Computed values

| formula | symmetry | method | result |
|---|---|---|---|
| Cu2CdSnSe2S2 | C2 | GW (G0W0@HSE06) | quasiparticle renormalization factor Z at the VBM 0.73; quasiparticle renormalization factor Z at the CBM 0.78 |
| Ba4SrAu4 | C2/m | DFT (r2SCAN) | unscreened Drude plasma energy 2.53 eV; minimum unscreened plasma energy over polarizations 2.41 eV; lowest plasmon energy 3.10 eV; width of the transparency window above the plasmon 0.48 eV; negative of the ratio of the real to the imaginary part of the permittivity at 633 nm 1.0; solar absorptance of an opaque sample 37 % |